Calculated properties

compound & case & theory & remark & ΔPE at 235.8 fs [eV] \\
\hline
initially clean buckled-dimer Si(100)-p(2×2) with 13.5 F atoms added per nm² & one impact of a neutral 25 eV Ne atom, normal incidence, aimed 0.1 Å from the highest Si atom, on a line passing 1.30 Å from F 0.8 Å above the top and 1.50 Å from F 0.6 Å above the top, slab at 0 K, depth measured below the host's highest atom, negative above it & r²SCAN molecular dynamics & one trajectory, not a mean & 9.77 \\